We ran DFT-r2SCAN on TcNb2B2 (P4/mbm, tetragonal) and found that its compression modulus is 286 GPa.

When FeTiSi2 (Pbam, orthorhombic) is calculated with DFT-r2SCAN, the compression modulus is 166 GPa.

When manganese monoxide (I-4m2, tetragonal) is calculated with r2SCAN+U, the compression modulus is 117 GPa. Measurements on MnO (halite, Fm-3m) find a bulk modulus of 148 GPa (static compression).

When Fe3NiSi4 (R3) is calculated with DFT-PBEsol, the compression modulus is 229 GPa.

We ran DFT-r2SCAN on AlN (P42/mnm) and found that its compression modulus is 199 GPa. In the lab, AlN (wurtzite, P63mc) shows a bulk modulus of 210.1 GPa (Brillouin scattering).

When ThCeO4 (R-3m, rhombohedral) is calculated with DFT-PBEsol, the compression modulus is 196 GPa.

We ran DFT-r2SCAN on Ti5Ge4 (Pnma, orthorhombic) and found that its compression modulus is 138 GPa.

We ran DFT-r2SCAN on W2HfB3 (Cmcm, orthorhombic) and found that its compression modulus is 303 GPa.

When CdBaSiTe4 (Ama2, orthorhombic) is calculated with r2SCAN+rVV10, the compression modulus is 20 GPa.

We ran DFT-r2SCAN on WSc3N5 (R-3, rhombohedral) and found that its compression modulus is 122 GPa.

We ran r2SCAN+rVV10 on W2Ta14Sb (I4/mmm, tetragonal) and found that its compression modulus is 215 GPa.

We ran r2SCAN+rVV10 on Cs2RbPd3In5 (P-6m2) and found that its compression modulus is 11 GPa.